First-principles data

1. YBiCu2O2S2 (space group P4mm): r²SCAN energy of formation -1.51 eV per atom